Calculations on Sr2NiCu3 (Fmmm) with DFT (r2SCAN) yield a reflectance (450 nm) of 53 %, a reflectance (550 nm) of 49 %, a reflectance (633 nm) of 49 % and a reflectance (650 nm) of 50 %.